Calculated properties

DFT-r2SCAN predicts that the Bi_In defect in cubic indium oxide (indium site having 6 oxygen neighbours, mean distance 2.19 Å, excess of spin-up over spin-down worth 0 μB at charge +2 and 1 μB at charge +1, charge +2 relaxed to a metastable form) (remark: the host also self-traps holes; such barriers missed their lab check, and real ones can be far lower) has a classical capture barrier from the configuration-coordinate curves (hole capture at charge +1) of 0.01 eV.